Calculated properties

Crystal & Case & Method & Remark & Result \\
\hline
Si-substituted InAs (F-43m, In-site dopant fraction 6.25%, dopant concentration 1.1×10²¹ cm⁻³) & regular array of uncharged dopant atoms, r2SCAN+rVV10-optimized cell of the undoped host, spin-orbit effects omitted & DFT-r2SCAN & not checked against measurements; the sampled k-points may miss some valleys & E$_{F}$ − E$_{CBM}$ 1.421 eV \\
P-doped Si$_{3}$Ge (P-4m2) with 4.17% of the Si sites substituted (1.5×10²¹ cm⁻³) & ordered alloy, periodic array of neutral dopants, site beside 4 Si, at the undoped r2SCAN lattice, site symmetry -42m, no spin-orbit coupling & DFT-r2SCAN & not checked against measurements; another form is close in energy, and other methods may prefer it & electron Fermi energy (E$_{F}$ − E$_{c}$) from the unperturbed host band structure at the same carrier concentration 0.539 eV; rigid-band density of states at the Fermi level of the undoped host at the same electron concentration 7e+21 per eV per cm³ \\
GaAs (F-43m) with Si on 1.56% of the Ga sites (3.4×10²⁰ cm⁻³) & periodic array of neutral dopants, at the undoped r2SCAN lattice, no spin-orbit coupling & LAK on r2SCAN geometries & not checked against measurements & electron Fermi energy (E$_{F}$ − E$_{c}$) from the unperturbed host band structure at the same carrier concentration 0.479 eV; rigid-band density of states at the Fermi level of the undoped host at the same electron concentration 2.5e+21 per eV per cm³ \\
Si (Fd-3m) with Sb on 1.56% of the Si sites (7.7×10²⁰ cm⁻³) & periodic array of neutral dopants, at the undoped r2SCAN lattice, no spin-orbit coupling & DFT-r2SCAN & not checked against measurements & electron Fermi energy (E$_{F}$ − E$_{c}$) from the unperturbed host band structure at the same carrier concentration 0.237 eV; rigid-band density of states at the Fermi level of the undoped host at the same electron concentration 6e+21 per eV per cm³ \\
germanium-doped R3m InGaZnO$_{4}$ with a dopant concentration of 3.1×10²¹ cm⁻³ (25% of the indium sites) & gallium and zinc occupying different crystal layers, neutral dopant superlattice, r2SCAN cell parameters of the undoped host, SOC excluded & HSE06 on r2SCAN geometries & not checked against measurements & E$_{F}$ − E$_{CBM}$ 2.123 eV \\
GaAs (F-43m) with Sn on 1.56% of the Ga sites (3.4×10²⁰ cm⁻³) & periodic array of neutral dopants, at the undoped r2SCAN lattice, no spin-orbit coupling & TASK on r2SCAN geometries & not checked against measurements; the sampled k-points may miss some valleys & height of the Fermi level above the conduction band bottom in the undoped crystal with the same free-electron density and a uniform neutralising background 0.538 eV \\
hafnium-doped R3m InGaZnO$_{4}$ with a dopant concentration of 3.1×10²¹ cm⁻³ (25% of the zinc sites) & gallium and zinc occupying different crystal layers, neutral dopant superlattice, r2SCAN cell parameters of the undoped host, SOC excluded & LAK on r2SCAN geometries & not checked against measurements & height of the Fermi level above the conduction band bottom in the undoped crystal with the same free-electron density and a uniform neutralising background 2.691 eV \\
Ge-substituted beta-Ga$_{2}$O$_{3}$ (C2/m, Ga-site fraction 2.5%, dopant concentration 9.5×10²⁰ cm⁻³) & periodic neutral impurity centers of C$_{1h}$ symmetry, 4 O in the first coordination shell, pristine r2SCAN lattice vectors, non-SOC calculation & DFT-r2SCAN & not checked against measurements; another form is close in energy, and other methods may prefer it & electron Fermi energy (E$_{F}$ − E$_{c}$) from the unperturbed host band structure at the same carrier concentration 1.043 eV; rigid-band density of states at the Fermi level of the undoped host at the same electron concentration 1.7e+21 per eV per cm³ \\
Ga-doped ZnO (P63mc, 6.25% of Zn sites substituted, 2.6×10²¹ cm⁻³) & neutral dopants arranged periodically, fixed undoped r2SCAN cell, without spin-orbit interaction & HSE06 on r2SCAN geometries & not checked against measurements & electron Fermi energy (E$_{F}$ − E$_{c}$) from the unperturbed host band structure at the same carrier concentration 1.760 eV; rigid-band density of states at the Fermi level of the undoped host at the same electron concentration 3.1e+21 per eV per cm³ \\